First-principles data

Crystal	Space group	Theory	Remark	Bulk modulus K [GPa]
SnCuZr4C2	P-6m2	MACE-MPA-0 (machine-learned potential)	doubtful: the cell is unstable against strain in DFT	129